First-principles data

Within r2SCAN+rVV10, the etch step *RuO + *F → RuOF(g) (the Ru is an adatom, and takes F from the terrace) on Ru(10-10) with a terrace F coverage of 1.1 nm⁻² (0.92 nm² cell) (remark: not checked against measurements; r2SCAN+rVV10's magnetism here may be an artefact; the open-shell product is less sure; the product is barely a minimum) is found to have a desorption energy of the gaseous product of 5.62 eV. Within DFT (LDA), wurtzite ZnS with Cd on 41.7% of the cation sites (stress-free, one quasi-random Zn28Cd20S48 cell, single domain) (remark: not checked against measurements) is found to have an elastic constant C11 of 114 GPa, an elastic constant C12 of 61 GPa, an elastic constant C13 of 52 GPa, an elastic constant C33 of 134 GPa and an elastic constant C44 of 23 GPa. Within LAK on r2SCAN geometries, O-substituted cubic BN (F-43m) ([O] = 5.3×10²¹ cm⁻³, 6.25% of N sites) (periodic array of neutral dopants, at the undoped r2SCAN lattice, no spin-orbit coupling) (remark: not checked against measurements) is found to have a shift on doping of the lowest level into which the conduction band edge splits of -1.173 eV, a spectral weight of the lowest level into which the conduction band edge splits of 31 %, a shift on doping of the second-lowest level into which the conduction band edge splits of 0.216 eV and a spectral weight of the second-lowest level into which the conduction band edge splits of 66 %. Within DFT-HSE06, a pair made of Mo incorporated on the In sublattice and a vacancy on the In sublattice in bixbyite In2O3 (charge +1, spin 1/2, on the In site with 6 O at a mean 2.18 Å and the In site with 6 O at a mean 2.19 Å, about C1 symmetry, nucleus: In with 6 O at 2.13 to 2.22 Å, 4.16 Å from the atom with the most spin) (remark: this charge is never the stable one; the isotropic part lacks core polarization) is found to have a principal ¹¹⁵In hyperfine value (smallest in size) of -16.2 MHz, a principal ¹¹⁵In hyperfine value (middle in size) of -18.2 MHz and a principal ¹¹⁵In hyperfine value (largest in size) of -18.4 MHz. Within LAK on r2SCAN+rVV10 geometries, MoTe2 (2H polytype, P63/mmc) containing 2.6×10²⁰ Sb atoms per cm³ on 1% of its Te lattice sites (bulk layered crystal, periodic array of neutral dopants, at the undoped r2SCAN+rVV10 lattice, no spin-orbit coupling) (remark: the same calculation in HSE06 missed its lab check) is found to have an optical effective mass along c (undoped host with as many holes in rigid bands) of 1.71 m_e and an optical effective mass perpendicular to c (undoped host with as many holes in rigid bands) of 0.971 m_e. Within DFT-r2SCAN, an O atom (bonded to 3 In and 1 Ga; 3.01 Å from the defect) at interstitial H (charge -1; as a hydroxyl; nearest metals Ga at 2.4 Å, In at 2.6 Å, In at 2.7 Å, In at 2.7 Å and In at 3.2 Å) in amorphous phase of In-Ga-Zn-O with 10:1:1 cation stoichiometry (remark: such values missed their lab check; a learned potential made the glass; metals trap two of the electrons, and in HSE06 such forms are almost never as stable as charge +1; includes a lasting rearrangement of the glass) is found to have a quadrupole coupling C_Q of ¹⁷O of -4.00 MHz and a field-gradient asymmetry η of 0.60. A W atom (in F5W; bonded to 5 F, and to N of the surface) of the adsorbed product of the step WF6 → WF5* + F* on clean GaN(10-10) slab (coverage 1.01 per nm²) was studied in HSE06 ΔSCF on r2SCAN+rVV10 geometries (remark: its lab check passed, but had no case like this; its calibration, in a metal, may not carry over; the product may have lower forms; less sure, as electrons probably drifted into a level that the hole pulls down; functionals disagree widely; less sure for a transition metal in a compound), where its core-level W 4f7/2 binding energy (from the vacuum level of the adsorbate-free surface, calibrated to one measured line) equals 41.80 eV. The etch step (*Ge)(*GeF)GeF2 + Cl(g) → (*Ge)GeClF2 + *GeF• (Cl• breaking the Ge-Ge chain bond; once the site has reacted with 1 F2) on (110) surface of germanium with one F atop every top-layer Ge atom (1.36 nm² cell) was studied in rev-vdW-DF2//r2SCAN+rVV10 (remark: not checked against measurements; without the halogen atom's spin-orbit coupling), where its reaction energy (from the separated reactants to the product) equals -1.94 eV.